Within PET-MAD (a learned potential), chemisorbed oxygen on Pt(111) with -2% lattice strain is found to have an adsorption energy E_ads of O at 1/4 monolayer of -1.95 eV, an oxygen adsorption energy for the coverage step from 1/4 to 1/2 ML of -1.13 eV, an E_ads(O) from 1/2 to 1 ML of 0.182 eV and a perpendicular O vibrational frequency at 1/4 ML of 475 1/cm.
an oxygen adlayer on Th(111) was studied in the mean of r²SCAN and BEEF-vdW, where its adsorption energy E_ads of O at 1/4 monolayer equals -5.42 eV, its oxygen adsorption energy for the coverage step from 1/4 to 1/2 ML equals -5.37 eV, its E_ads(O) from 1/2 to 1 ML equals -5.38 eV, its work function change at 1/4 ML equals -0.0034 eV, its perpendicular O vibrational frequency at 1/4 ML equals 350 1/cm and its surface–subsurface layer swap energy with adsorbed O equals 0.00 eV per atom.
Within PET-MAD (a learned potential), chemisorbed oxygen on Re(0001) with +8% lattice strain is found to have an adsorption energy E_ads of O at 1/4 monolayer of -5.24 eV, an oxygen adsorption energy for the coverage step from 1/4 to 1/2 ML of -4.91 eV, an E_ads(O) from 1/2 to 1 ML of -4.09 eV and a perpendicular O vibrational frequency at 1/4 ML of 494 1/cm.
Within PET-MAD (a learned potential), chemisorbed oxygen on Ir(111) with -4.9% lattice strain is found to have an adsorption energy E_ads of O at 1/4 monolayer of -2.60 eV, an oxygen adsorption energy for the coverage step from 1/4 to 1/2 ML of -2.12 eV, an E_ads(O) from 1/2 to 1 ML of -0.368 eV and a perpendicular O vibrational frequency at 1/4 ML of 569 1/cm.
Within the mean of r²SCAN and BEEF-vdW, oxygen on Ni(111) at +4.8% strain is found to have an adsorption energy E_ads of O at 1/4 monolayer of -2.58 eV, a perpendicular O vibrational frequency at 1/4 ML of 443 1/cm and a surface–subsurface layer swap energy with adsorbed O of 0.00 eV per atom.
Within PET-MAD (a learned potential), atomic oxygen on a Be monolayer on Co/Be(0001) is found to have an adsorption energy E_ads of O at 1/4 monolayer of -4.97 eV, an oxygen adsorption energy for the coverage step from 1/4 to 1/2 ML of -4.91 eV, an E_ads(O) from 1/2 to 1 ML of -2.16 eV and a perpendicular O vibrational frequency at 1/4 ML of 519 1/cm.
Within r²SCAN (VASP, four layers), an oxygen adlayer on Zr(0001) is found to have an adsorption energy E_ads of O at 1/4 monolayer of -6.30 eV, an oxygen adsorption energy for the coverage step from 1/4 to 1/2 ML of -6.13 eV, an E_ads(O) from 1/2 to 1 ML of -5.44 eV and a work function change at 1/4 ML of -0.23 eV.